Ti substituting for Si at the coincidence interface of tetragonal MoSi2(110) with Ti-terminated TiN(111), one solute atom per 0.71 nm², matched at 4:9 surface cells, rotated by 0.1°, TiN strained by 0.9% and 0.6% by r2SCAN (remark: not checked against measurements; an idealized interface, with no sites tried inside the TiN; the conductor would break within itself first) -> free-surface segregation energy from a substitutional site in bulk MoSi$_2$ (negative if bound), solute on the MoSi$_2$ fracture surface -1.48 eV
S occupying Si sites at the (211) twin boundary of C11b MoSi$_2$, 0.85 nm² per solute atom by r2SCAN (remark: not checked against measurements) -> FS segregation energy of the solute from a substitutional site in bulk MoSi$_2$, minimum-energy site on either fracture surface (negative = bound) -2.76 eV
Cu substituting for Si at the coincidence interface of tetragonal MoSi2(110) with bcc Ta(110), one solute atom per 1.06 nm², matched at 3:7 surface cells, rotated by 24.7°, Ta strained by 1.4% and -3.1% by r2SCAN (remark: not checked against measurements; an idealized interface, with no sites tried inside the Ta; the conductor would break within itself first) -> free-surface segregation energy from a substitutional site in bulk MoSi$_2$ (negative if bound), solute on the MoSi$_2$ fracture surface -0.92 eV